Task: estimate the DFT-PBEsol result for CdZrO3 (R3c).
Answer: formation energy from the elements -2.5 eV atom⁻¹